Simulation summary

(3 3 1)-oriented Nb₃Mo surface [Fm3̄m]; r²SCAN; work function 4.13 eV
DyTl [Pm-3m], (321) surface; r²SCAN; work function 3.50 eV
(0 0 1)-oriented Ag₂CdZn surface [P4/mmm]; r2SCAN+rVV10; work function 4.01 eV
(1 1 1)-oriented Ni₃Zn surface [Pm3̄m]; r²SCAN; work function 4.81 eV
TaS [P-6m2], (0001) surface; r2SCAN+rVV10; work function 5.21 eV
(2 1 1)-oriented Pd₃Al surface [Pm3̄m]; r²SCAN; work function 4.66 eV
ThFeIr2 [P4/mmm], (112) surface; r²SCAN; work function 2.91 eV
(101̄1)-oriented InGeTe₂ surface [R3̄m]; r²SCAN; work function 4.32 eV
(1 1 6)-oriented YPd₅Al₂ surface [I4/mmm]; r²SCAN; work function 4.15 eV
Rh [Fm-3m], (331) surface; r²SCAN; work function 4.67 eV [measured: Rh (Fm-3m): work function = 4.98 eV (thermionic)]
(2 1 0)-oriented TiNbP surface [Pnma]; r2SCAN+rVV10; work function 4.12 eV
(112̄1)-oriented Sc₆O surface [P3̄1m]; r2SCAN+rVV10; work function 3.42 eV
(2 1 0)-oriented VGe surface [P2₁3]; r²SCAN; work function 4.47 eV
(1 1 1)-oriented YZr₃O surface [Pm3̄m]; r²SCAN; work function 3.86 eV
(1 0 2)-oriented ScIrIn₅ surface [P4/mmm]; r²SCAN; work function 4.15 eV
ScPd2In2 [P-3m1], (0001) surface; r²SCAN; work function 4.05 eV
Ti3Al7 [C2/m], (310) surface; r²SCAN; work function 4.20 eV
(0 1 1)-oriented Sm₃GaC surface [Pnma]; r²SCAN; work function 3.04 eV
Dy3Cu2Ga3 [Cmcm], (041) surface; r²SCAN; work function 2.97 eV
PaZr2 [Cmcm], (011) surface; r2SCAN+rVV10; work function 3.67 eV
(1 1 1)-oriented MgCoSi₂ surface [Cmcm], nonmagnetic calculation; r²SCAN; work function 4.15 eV
(112̄6)-oriented Mg₂RhCu₃ surface [R3̄m]; r²SCAN; work function 4.02 eV
(112̄1)-oriented LaPt₂Al₃ surface [P6/mmm]; r²SCAN; work function 3.91 eV
(1 1 1)-oriented Hf₂RuOs surface [Fm3̄m]; r2SCAN+rVV10; work function 3.76 eV